Calculated properties

We ran RPBE on r2SCAN geometries on Ti_Nb in Nb₄N₃ [I4/mmm] (lowest-energy inequivalent site, rich limits bounded by the elemental phases or spontaneous vacancy formation, competing compounds not considered) (remark: not checked against measurements) and found that its dissolution energy of Ti from bulk Ti (Nb-rich) is -1.20 eV and its dissolution energy of Ti from bulk Ti (N-rich) is -2.57 eV. When an isolated Co atom dissolved in low-density a-SiO₂ (q = +1, E_F = E_g/2 above the VBM, average of the lowest-energy sites of all cells) is calculated with r2SCAN+rVV10 on r2SCAN geometries (remark: not checked against measurements; the glass is a bond-switching model), the dissolution energy relative to bulk Co is 2.61 eV and the E_sol (ref. free Co atom) is -2.28 eV. We ran RPBE on rescaled r2SCAN geometries on Fᵢ in RuTi [Pm3̄m] (ground-state configuration, F adjacent to 2 Ru and 4 Ti, F₂ gas as the F reservoir) (remark: not checked against measurements) and found that its energy of solution ΔE_sol (ZPE not included) is 1.15 eV and its E_sol incl. r2SCAN ZPE is 1.18 eV. When S at a vacancy trap site in W [Pm3̄n] (most stable inequivalent W site, S coordinated by 8 W, vacancy formation included, S from H₂S releasing H₂) is calculated with PBEsol on rescaled r2SCAN geometries (remark: not checked against measurements), the energy of solution ΔE_sol (ZPE not included) is 1.85 eV and the E_sol incl. r2SCAN ZPE is 1.77 eV.